Computed values

Compound	Symmetry	Case	Method	Remark	Result
KBaP	F-43m	-	PBEsol+D3(BJ)	-	computed band gap 1.03 eV
AsInO$_{2}$	R-3m	at the lattice parameters of InScO$_{2}$	HSE06 hybrid DFT	without LO-TO splitting	top zone-centre optical mode 578 cm^-1
KLiMgSe$_{2}$	I-4m2	-	MS2	-	computed band gap 3.10 eV
In3GaN2SbP	Cm	-	optB88-vdW	-	computed band gap 0.00 eV
MgZn2As2	P-3m1	-	GW (G0W0@HSE06)	-	computed band gap 0.81 eV
LaAuS2	P21/m	+3.6% uniaxial strain along [100]	HSEsol	-	computed band gap 2.24 eV
AsO$_{3}$Sc	R3m	-	GGA-PBEsol	-	lowest zone-center optical phonon frequency (negative if imaginary) 165.2 cm^-1; mean high-frequency relative permittivity 4.105; n$_{avg}$ (long-wavelength limit, mean over directions) 2.026; optical birefringence (extraordinary minus ordinary) -0.140
Zn3Se2Te	Imm2	-	GGA-PBEsol	doubtful	static dielectric constant 10.9